Computed values

According to r²SCAN, monoclinic Pt₃IrGe₄ (space group Pm) has an electric field gradient Vzz at Ir of -6.09 ×10²¹ V/m², a quadrupole asymmetry parameter for iridium of 0.86, an Ir quadrupolar coupling magnitude of 120 MHz and a maximum iridium nuclear quadrupole resonance (NQR) frequency of 67.0 MHz.
According to r²SCAN, CePt2B (space group P6222) has an electric field gradient Vzz at Pt of 26.0 ×10²¹ V/m² and a quadrupole asymmetry parameter for platinum of 0.48.
According to r²SCAN, tetragonal OsLi₄O₅ (space group I4/m) has an electric field gradient Vzz at Os of 13.7 ×10²¹ V/m² and a quadrupole asymmetry parameter for osmium of 0.00.
At the r²SCAN level, CrMn2CoN (space group P4/mmm) shows an electric field gradient Vzz at Cr of -9.07 ×10²¹ V/m², a quadrupole asymmetry parameter for chromium of 0.00, a Cr quadrupolar coupling magnitude of 32.9 MHz, a maximum chromium nuclear quadrupole resonance (NQR) frequency of 16.4 MHz, an electric field gradient Vzz at Mn of -6.58 ×10²¹ V/m² and a quadrupole asymmetry parameter for manganese of 0.11.
At the r²SCAN level, tetragonal HgMgSi₂As₄ (space group I4̄) shows an electric field gradient Vzz at Hg of 10.6 ×10²¹ V/m² and a quadrupole asymmetry parameter for mercury of 0.00.
At the r²SCAN level, tetragonal Pt₂LuSi₂ (space group I4/mmm) shows an electric field gradient Vzz at Pt of -3.66 ×10²¹ V/m² and a quadrupole asymmetry parameter for platinum of 0.00.
At the r2SCAN+rVV10 level, tetragonal IrCs₂I₂Br₄ (space group I4/mmm) shows an electric field gradient Vzz at Ir of 13.9 ×10²¹ V/m² and a quadrupole asymmetry parameter for iridium of 0.00.
According to r²SCAN, La6SiN4 (space group Cmcm) has an electric field gradient Vzz at Si of 1.99 ×10²¹ V/m² and a quadrupole asymmetry parameter for silicon of 0.41.
At the r²SCAN level, tetragonal Sn₆Ir₄Mg (space group I4̄2m) shows an electric field gradient Vzz at Ir of 4.15 ×10²¹ V/m² and a quadrupole asymmetry parameter for iridium of 0.43.
According to r²SCAN, orthorhombic Zn₉Ir₂Y₃ (space group Immm) has an electric field gradient Vzz at Ir of -13.3 ×10²¹ V/m², a quadrupole asymmetry parameter for iridium of 0.48, an Ir quadrupolar coupling magnitude of 262 MHz and a maximum iridium nuclear quadrupole resonance (NQR) frequency of 136 MHz.
According to r²SCAN, orthorhombic AuCa₂P (space group Amm2) has an electric field gradient Vzz at Au of 45.7 ×10²¹ V/m², a quadrupole asymmetry parameter for gold of 0.22, an Au quadrupolar coupling magnitude of 604 MHz and a maximum gold nuclear quadrupole resonance (NQR) frequency of 305 MHz.
At the r²SCAN level, trigonal GaAu₆Ba₂ (space group P3̄m1) shows an electric field gradient Vzz at Au of 11.9 ×10²¹ V/m² and a quadrupole asymmetry parameter for gold of 0.91.
At the r²SCAN level, PtGa2Al (space group Cmcm) shows an electric field gradient Vzz at Pt of 13.1 ×10²¹ V/m² and a quadrupole asymmetry parameter for platinum of 0.33.
At the r²SCAN level, tetragonal Ir₃RuCr₄ (space group I4/mmm) shows an electric field gradient Vzz at Ru of 2.02 ×10²¹ V/m².
At the r2SCAN+rVV10 level, monoclinic HgCaTlBr₅ (space group C2/c) shows an electric field gradient Vzz at Hg of -10.2 ×10²¹ V/m², a quadrupole asymmetry parameter for mercury of 0.10, a Hg quadrupolar coupling magnitude of 95.2 MHz and a maximum mercury nuclear quadrupole resonance (NQR) frequency of 47.7 MHz.
At the r²SCAN level, ZrPtCu (space group I4mm) shows an electric field gradient Vzz at Zr of -0.26 ×10²¹ V/m², a Zr quadrupolar coupling magnitude of 1.10 MHz, a maximum zirconium nuclear quadrupole resonance (NQR) frequency of 0.329 MHz, an electric field gradient Vzz at Pt of -17.0 ×10²¹ V/m² and a quadrupole asymmetry parameter for platinum of 0.00.
At the r²SCAN level, hexagonal AuPdCa₂P₂ (space group P6̄m2) shows an electric field gradient Vzz at Au of 46.4 ×10²¹ V/m² and a quadrupole asymmetry parameter for gold of 0.00.
According to r2SCAN+rVV10, tetragonal AuTl₂Cl₄ (space group P4/mmm) has an electric field gradient Vzz at Au of 22.2 ×10²¹ V/m², a quadrupole asymmetry parameter for gold of 0.00, an Au quadrupolar coupling magnitude of 294 MHz and a maximum gold nuclear quadrupole resonance (NQR) frequency of 147 MHz.
According to r²SCAN, orthorhombic Zn₅Au₂Mg (space group Immm) has an electric field gradient Vzz at Au of 10.0 ×10²¹ V/m² and a quadrupole asymmetry parameter for gold of 0.37.
According to r²SCAN, monoclinic PtRh₃Ni₂ (space group C2/m) has an electric field gradient Vzz at Pt of 4.45 ×10²¹ V/m² and a quadrupole asymmetry parameter for platinum of 0.66.
According to r2SCAN+rVV10, tetragonal BiBa₅As₂ (space group I4/mcm) has an electric field gradient Vzz at As of 2.46 ×10²¹ V/m².
At the r²SCAN level, monoclinic PtBa₂Ge (space group P2₁/m) shows an electric field gradient Vzz at Pt of -47.8 ×10²¹ V/m², a quadrupole asymmetry parameter for platinum of 0.11 and a quadrupole asymmetry parameter for germanium of 0.08.
According to r²SCAN, Ta₂Hg₂O₇ pyrochlore has an electric field gradient Vzz at Hg of -24.9 ×10²¹ V/m², a quadrupole asymmetry parameter for mercury of 0.00, a Hg quadrupolar coupling magnitude of 233 MHz, a maximum mercury nuclear quadrupole resonance (NQR) frequency of 116 MHz and an electric field gradient Vzz at Ta of 1.76 ×10²¹ V/m².
According to r2SCAN+rVV10, orthorhombic AuMnSe₂ (space group Ibam) has an electric field gradient Vzz at Mn of 3.49 ×10²¹ V/m², an electric field gradient Vzz at Au of -40.0 ×10²¹ V/m² and a quadrupole asymmetry parameter for gold of 0.37.
At the r²SCAN level, monoclinic AgPtSr₂ (space group P2₁/m) shows an electric field gradient Vzz at Pt of 11.4 ×10²¹ V/m² and a quadrupole asymmetry parameter for platinum of 0.13.
At the r²SCAN level, rhombohedral In₂Au₂Pd (space group R3̄m) shows an electric field gradient Vzz at Au of 2.60 ×10²¹ V/m² and a quadrupole asymmetry parameter for gold of 0.00.
According to r²SCAN, cubic InPt₄Er (space group F4̄3m) has an electric field gradient Vzz at Pt of -31.4 ×10²¹ V/m² and a quadrupole asymmetry parameter for platinum of 0.00.
At the r²SCAN level, orthorhombic CaIrO₃ (calcium iridate) (space group Cmcm) shows an electric field gradient Vzz at Ir of -6.00 ×10²¹ V/m² and a quadrupole asymmetry parameter for iridium of 0.75.
According to r²SCAN, tetragonal Pt₂MnMg (space group I4/mmm) has an electric field gradient Vzz at Pt of 18.8 ×10²¹ V/m² and a quadrupole asymmetry parameter for platinum of 0.00.
At the r2SCAN+rVV10 level, K2AuSbCl6 (space group P1) shows an electric field gradient Vzz at Au of -37.3 ×10²¹ V/m², a quadrupole asymmetry parameter for gold of 0.21, an Au quadrupolar coupling magnitude of 493 MHz and a maximum gold nuclear quadrupole resonance (NQR) frequency of 248 MHz.
At the r²SCAN level, tetragonal GaInAu₂La (space group P4/nmm) shows an electric field gradient Vzz at In of 0.15 ×10²¹ V/m².
According to r2SCAN+rVV10, rhombohedral Sr₂P (space group R3̄m) has an electric field gradient Vzz at Sr of 2.67 ×10²¹ V/m², a Sr quadrupolar coupling magnitude of 19.7 MHz, a maximum strontium nuclear quadrupole resonance (NQR) frequency of 3.28 MHz and an electric field gradient Vzz at P of 2.77 ×10²¹ V/m².